First-principles data

Task: estimate the r²SCAN+rVV10 result for La2GaBi [Cmcm].
Answer: reflectance (450 nm) 44 %, reflectance (550 nm) 42 %, reflectance (633 nm) 43 % and reflectance (650 nm) 44 %

Q: What does r2SCAN meta-GGA give for Zn2Si2As3P [C2]?
A: The shear modulus is 51.3 GPa, the Young's modulus is 127 GPa, the Poisson ratio is 0.24, the density is 4.42 g/cm³, the hydrostatic bulk modulus is 80.9 GPa and the universal anisotropy index is 0.49.

Q: What does r2SCAN meta-GGA give for Cr2FeB2 [Cmmm]?
A: The largest spin moment within a sphere is 2.66 μB.

Q: What does r2SCAN meta-GGA give for Mg5Rh6As [Immm]?
A: The plasma frequency is 4.58 eV, the rms Fermi velocity is 6.20 ×10⁵ m/s, the resistivity times mean free path is 15.1 ×10⁻¹⁶ Ω m², the lowest plasma frequency is 4.10 eV, the highest plasma frequency is 4.85 eV and the resistivity times mean free path along best axis is 13.4 ×10⁻¹⁶ Ω m².

Q: What does r2SCAN meta-GGA give for V4Cr3Pt [P4/mmm]?
A: The calculated band gap is 0.0 eV.

Q: What does r2SCAN meta-GGA give for BaCuMnSe3 [Cmcm]?
A: The site moments (Cu) is -0.11 μB and the site moments (Mn) is 4.15 μB.

Q: What does r2SCAN meta-GGA give for Ti5Re4Rh [P4/mmm]?
A: The wavelength (dip in reflectance) is 400 nm and the reflectance (dip in reflectance) is 47 %.

Task: estimate the r2SCAN meta-GGA result for Au3Zn5 [Cmmm].
Answer: energy of formation -0.2 eV/atom

Task: estimate the r2SCAN meta-GGA result for Pb2B2O5 [P1].
Answer: hole mass (at 21° from [1−10]) 3.2 m_e, hole mass (at 17° from c) 4.7 m_e and hole mass (at 25° from [11−1]) 14 m_e

Task: estimate the r2SCAN meta-GGA result for MgPdIn [I4mm].
Answer: reflectance (450 nm) 57 %, reflectance (550 nm) 55 %, reflectance (633 nm) 60 % and reflectance (650 nm) 61 %

Task: estimate the HSE06 hybrid DFT result for K3Na2InBr6 [C2/m].
Answer: calculated least direct gap 3.82 eV and calculated band gap with spin-orbit coupling 3.78 eV

Task: estimate the r²SCAN shifted to the HSE06 gap result for SrCa2Ti2O7 [P42/mnm].
Answer: refractive index at 589 nm (across c) 2.18 and refractive index at 589 nm (along c) 2.21